Simulation summary

orthorhombic MgSiO3 perovskite, at 2.5 GPa by rigid-ion Morse (force field) => relative enthalpy ΔH vs. the Cm polymorph -134.0 meV per atom